Computed values

## Cu2MoTe4 in I-4, neutral Mo-on-Cu antisite, 35-atom cell, from the pure elements
rVV10 results
energy of formation: 1.2 eV

## RbAgH₂Br₄ in I222, No. 23
LDA results
conduction-band effective mass: 0.36 m₀